DFT results

Formula	Symmetry	System	Functional	Theoretical bandgap energy [eV]
tetragonal BaMnSb₂	I4/mmm	-0.75% uniaxial strain parallel to [110]	GGA-PBE	0.00
tetragonal Sr₂ZrTiO₆	P4mm	under 2 GPa	PW91+U	2.99